The Agᵢ defect in α-quartz SiO₂ [P3₂21] (charge +1, atom: Ag with 6 O at 2.23 to 2.61 Å, part of the defect) was studied in r²SCAN ΔSCF (remark: such values missed their lab check, which had only other elements), where its initial-state term of ΔEB(Ag 3d) (reference: Ag on the Si site, defect charge -1) equals -1.69 eV. Within r²SCAN ΔSCF, the Ag_Zr defect in baddeleyite (ZrO₂) (charge -1, atom: Ag with 4 O at 1.96 to 2.04 Å, part of the defect) (remark: such values missed their lab check, which had only other elements) is found to have an initial-state term of ΔEB(Ag 3d) (reference: Ag on the Zr site, defect charge -3) of 5.95 eV.